DFT (PBEsol) predicts that tetragonal PbBr<sub>2</sub> (space group P4<sub>2</sub>/mnm) (ε<sub>biax</sub> = +1% in the (001) plane, all other strains zero) has a hole effective mass m<sub>h</sub>* harmonically averaged over directions of 0.970 m0, a strain energy per atom of 1.291 meV/atom and a mean in-plane stress (negative in compression) of 0.589 GPa.
DFT (PBEsol) gives thortveitite-type In<sub>2</sub>Si<sub>2</sub>O<sub>7</sub> (remark: doubtful) a hole effective mass m<sub>h</sub>* harmonically averaged over directions of 2.009 m0.
DFT (PBEsol) predicts that SnSiO4 (space group I-4) (+0.5% biaxial strain in the (110) plane) (remark: doubtful) has a hole effective mass m<sub>h</sub>* harmonically averaged over directions of 4.617 m0.
DFT (PBEsol) gives rhombohedral La<sub>2</sub>LuAlO<sub>6</sub> (space group R-3) (remark: doubtful) a hole effective mass m<sub>h</sub>* harmonically averaged over directions of 1.219 m0.
DFT-LDA predicts that rhombohedral GaAlO<sub>3</sub> (space group R3c) has a hole effective mass m<sub>h</sub>* harmonically averaged over directions of 1.509 m0.
PBE+D3(BJ) gives monoclinic Ga<sub>3</sub>PAs<sub>2</sub> (space group Cm) (+2.4% strain along [001], no Poisson relaxation) a hole effective mass m<sub>h</sub>* harmonically averaged over directions of 0.110 m0, a strain energy per atom of 4.847 meV/atom and an axial stress under uniaxial loading (tensile positive) of 2.906 GPa.
rev-vdW-DF2 predicts that monoclinic Mn<sub>2</sub>P<sub>2</sub>S<sub>3</sub>Se<sub>3</sub> (space group Cm) (remark: doubtful) has a hole effective mass m<sub>h</sub>* harmonically averaged over directions of 1.284 m0.
DFT (PBE) gives trigonal Mo<sub>4</sub>SSe<sub>7</sub> (space group P3m1) (ε<sub>biax</sub> = +1% in the (0001) plane, all other strains zero) a hole effective mass m<sub>h</sub>* harmonically averaged over directions of 0.986 m0.
DFT (PBE) gives tetragonal CdAlGaS<sub>4</sub> (space group I-4) (biaxially strained by -2% in the (110) plane) a hole effective mass m<sub>h</sub>* harmonically averaged over directions of 0.499 m0.
DFT (PBE) gives Zn2HfSnN4 (space group Pc) (+1.5% uniaxial strain along [010]) a hole effective mass m<sub>h</sub>* harmonically averaged over directions of 1.499 m0, a strain energy per atom of 1.457 meV/atom and an axial stress under uniaxial loading (tensile positive) of 2.222 GPa.
DFT (r2SCAN) predicts that rhombohedral InBN<sub>2</sub> (space group R3m) (at 5 gigapascals) has a hole effective mass m<sub>h</sub>* harmonically averaged over directions of 0.407 m0.
PBE+D3(BJ) gives a nanosheet of Sb<sub>2</sub>SSeI<sub>2</sub> (-3% in-plane biaxial strain) (remark: doubtful) a hole effective mass m<sub>h</sub>* harmonically averaged over directions of 0.891 m0.
rev-vdW-DF2 predicts that AlInN2 (space group R-3m) (remark: doubtful) has a hole effective mass m<sub>h</sub>* harmonically averaged over directions of 0.644 m0.
DFT-LDA gives Mo3WS8 (space group Imm2) a hole effective mass m<sub>h</sub>* harmonically averaged over directions of 0.657 m0, a G<sub>Hill</sub> of 51.60 GPa, a Hill-averaged Young's modulus of 124.0 GPa and a polycrystalline Poisson's ratio ν (Hill average) of 0.201.
PBE+D3(BJ) gives trigonal Sn<sub>2</sub>S<sub>3</sub>Se (space group P3m1) (ε<sub>biax</sub> = +1% in the (0001) plane, all other strains zero) a hole effective mass m<sub>h</sub>* harmonically averaged over directions of 0.731 m0, a strain energy per atom of 1.950 meV/atom and a mean in-plane stress (negative in compression) of 1.457 GPa.
RPBE gives trigonal ZnS (space group P3m1) (-1.2% uniaxial deformation along [0001]) a hole effective mass m<sub>h</sub>* harmonically averaged over directions of 0.438 m0. As measured, unstrained ZnS (phase not stated) has a hole mass of 0.58 m_e (300 K, zincblende and wurtzite not distinguished).
DFT (PBEsol) gives ScY2Al3N6 (space group P3m1) a hole effective mass m<sub>h</sub>* harmonically averaged over directions of 3.142 m0.
PBE+D3(BJ) predicts that monoclinic InAgP<sub>2</sub>O<sub>6</sub> (space group C2) (remark: doubtful) has a hole effective mass m<sub>h</sub>* harmonically averaged over directions of 3.323 m0.
DFT (PBE) predicts that orthorhombic BaPbTi<sub>2</sub>O<sub>6</sub> (space group Pmm2) (biaxially strained by +1.6% in the (010) plane) (remark: doubtful: it relaxed to a cell whose proportions differ from the given one's by over 8%) has a hole effective mass m<sub>h</sub>* harmonically averaged over directions of 1.458 m0, a strain energy per atom of 2.043 meV/atom and a mean in-plane stress (negative in compression) of 1.634 GPa.
DFT (r2SCAN) gives tetragonal CaPbTi<sub>2</sub>O<sub>6</sub> (space group P4/mmm) (remark: doubtful) a hole effective mass m<sub>h</sub>* harmonically averaged over directions of 1.410 m0.
DFT-LDA gives tetragonal LaYAl<sub>2</sub>O<sub>6</sub> (space group I-42m) a hole effective mass m<sub>h</sub>* harmonically averaged over directions of 1.054 m0.
DFT (PBE) gives orthorhombic MgPbZr<sub>2</sub>O<sub>6</sub> (space group Pmm2) a hole effective mass m<sub>h</sub>* harmonically averaged over directions of 1.624 m0.
DFT-LDA gives trigonal Sn<sub>2</sub>PtS<sub>5</sub>Se (space group P3m1) (+1% strain along [0001], no Poisson relaxation) (remark: doubtful) a hole effective mass m<sub>h</sub>* harmonically averaged over directions of 1.097 m0.
DFT (PBEsol) gives tetragonal Na<sub>2</sub>Zn<sub>2</sub>CSe (space group P4mm) (+3% strain along [110], no Poisson relaxation) (remark: doubtful) a hole effective mass m<sub>h</sub>* harmonically averaged over directions of 0.766 m0.
GLLB-SC gives rhombohedral Sc<sub>2</sub>InGaO<sub>6</sub> (space group R3) (ε<sub>biax</sub> = -2.25% in the (0001) plane, all other strains zero) (remark: doubtful) a hole effective mass m<sub>h</sub>* harmonically averaged over directions of 2.609 m0.
PBEsol+D3(BJ) gives rhombohedral InGa<sub>2</sub>AlS<sub>6</sub> (space group R3) a hole effective mass m<sub>h</sub>* harmonically averaged over directions of 0.602 m0.
TPSS gives A-La<sub>2</sub>O<sub>3</sub> (biaxially strained by -0.8% in the (0001) plane) (remark: doubtful) a hole effective mass m<sub>h</sub>* harmonically averaged over directions of 1.684 m0.
revPBE gives ScAlO3 (space group R32) (at 2 GPa) (remark: doubtful) a hole effective mass m<sub>h</sub>* harmonically averaged over directions of 1.248 m0.
AM05 predicts that Li4AsH (space group I41/a) (-0.75% uniaxial strain along [001]) has a hole effective mass m<sub>h</sub>* harmonically averaged over directions of 0.960 m0, a strain energy per atom of 0.214 meV/atom and an axial stress under uniaxial loading (tensile positive) of -0.458 GPa.
AM05 gives ferroelectric LiNbO<sub>3</sub> (space group R3c) (-2% uniaxial deformation along [1-100]) a hole effective mass m<sub>h</sub>* harmonically averaged over directions of 1.922 m0.
DFT (PBEsol) predicts that monoclinic Cu<sub>4</sub>In<sub>3</sub>AlO<sub>8</sub> (space group P2/m) (+1% strain along [001], no Poisson relaxation) (remark: doubtful) has a hole effective mass m<sub>h</sub>* harmonically averaged over directions of 3.085 m0.
DFT (PBEsol) predicts that monoclinic Li<sub>6</sub>S<sub>2</sub>HI (space group C2) (biaxially strained by -1.5% in the (001) plane) has a hole effective mass m<sub>h</sub>* harmonically averaged over directions of 1.126 m0, a strain energy per atom of 1.398 meV/atom and a mean in-plane stress (negative in compression) of -0.754 GPa.